Simulation summary

Co2Pt, (001) film, about 11 Å thick, with Rh for the outermost Co / hybrid DFT (HSE06) / largest spin moment on one atom 2.304 μB
(11-20) trigonal LaMnSbO6 surface in P312, 5.1 Å film / r²SCAN+SOC / largest spin moment on one atom 2.672 μB / largest orbital moment on one atom, in size 0.021 μB
CaNiO3 in I4/mcm, (100) surface, 5.0 Å film / hybrid DFT (HSE06) / largest spin moment on one atom 0.689 μB
(001) tetragonal NiBi2O6 surface in P42/mnm, 19.5 Å film / DFT (r2SCAN) (remark: doubtful) / largest spin moment on one atom 1.645 μB
CuTa2O6 in P-1, (001) surface, 11.9 Å film / DFT (PBEsol) (remark: not the ground state) / largest spin moment on one atom 0.620 μB
rhombohedral NiO (nickel(II) oxide) in R-3m / DFT (r2SCAN) / largest spin moment on one atom 1.592 μB; vs experimental value: ordered moment 2 μB (rhombohedral, for Ni, neutron diffraction)
MoO2Cl2 (molybdenum(VI) dichloride dioxide), F at the O position (site 2 of 2) in a sheet, 1 in 8 / r²SCAN+rVV10 (remark: doubtful: the result may have an error that comes from the set-up or the analysis) / largest spin moment on one atom 0.235 μB
tetragonal Cu6MnWSe8 in P-4m2 / DFT (PBEsol) / largest spin moment on one atom 2.918 μB